Simulation summary

CdZnO2 in Cmmm was studied in GGA-PBE (remark: doubtful: it includes the strain energy of another functional's geometry), where its formation energy per atom equals -1.16 eV atom⁻¹. Within r²SCAN, a neutral tantalum-site vacancy (site 2 of 3) in NO2SrTa in C2/m (40-atom cell) (remark: doubtful) is found to have a calculated largest gap near E_F of 0.855 eV. In the lab, undoped NO2SrTa (perovskite, I4/mcm) shows an optical gap of 2.1 eV (powder, from absorption onset wavelength, diffuse reflectance). A (100)-oriented film of HfO2 (about 12 Å thick) was studied in r²SCAN, where its IP equals 8.02 eV. the (001) S2Zr surface in P21/c (9.3 Å film) was studied in GGA-PBE (remark: doubtful: it includes the strain energy of another functional's geometry), where its γ_surf equals 0.81 J m⁻². VCr3B3C in Amm2 was studied in GGA-PBEsol, where its electronic density of states near the Fermi level (within about 0.2 eV) equals 0.656 states/eV per atom. Within GGA-PBE, the (110) L10 FePt surface (7.6 Å film) is found to have a net magnetic moment μ of 1.66 μ_B/atom. Within rev-vdW-DF2, a sheet of CaCl2 in R-3m (5 layers) is found to have a mean distance to the closest neighbouring atom of 2.744 angstrom, a vertical distance between the top and bottom atoms of 25.64 angstrom and an average interlayer spacing of 5.708 angstrom. Tungsten at the tantalum position (site 2 of 2) in C3Ta2Zr in C2/m (25% W) was studied in GGA-PBEsol, where its lattice parameter along the a axis equals 16.48 angstrom, its lattice constant b equals 3.177 angstrom, its c lattice constant equals 5.493 angstrom, its average distance from the impurity site to the 6 nearest atoms equals 2.227 angstrom and its volume change per atom equals -1.359 %.